Formula, System, Functional, Remark, Quadrupole coupling eQVzz/h of ⁹³Nb [MHz]
m-zirconium(IV) oxide, "Cl_O–Nb_Zr pair, charge -1, spin 1/2, on the O site with 3 Zr at a mean 2.09 Å, about C1 symmetry, nucleus: Nb with 6 O at 2.12 to 2.34 Å and 1 Cl at 2.39 Å, part of the defect and with the most spin", DD-PBE0 on HSE06 geometries, not checked against measurements, 38.9